- ThTi2O6 (thorium titanate) [C2/c]: GGA-PBE computed band gap 3.19 eV
- O1-NiO2 [P-3m1]: HSE computed band gap 2.48 eV
- Ge2Te3 [P1]: HSE computed band gap 1.74 eV
- GaBaAg2Te4 [I-42m]: r²SCAN computed band gap 0.00 eV